DFT results

MoWO6 in P21/m, 2 + 2 superlattice by DFT-r2SCAN -> mean separation ⟨d⟩ between tungsten and its 5 closest neighbors 1.861 Å, mean separation ⟨d⟩ between molybdenum and its 5 closest neighbors 1.853 Å